Simulation summary

formula, symmetry, functional, remark, formation energy referenced to the P-6m2 phases of Ca2PdAuP2 and Ca2PtAuP2 [meV atom⁻¹]
Ca4PdPtAu2P4, "Imm2, no. 44", BLYP, doubtful: it includes the strain energy of another functional's geometry, -1.729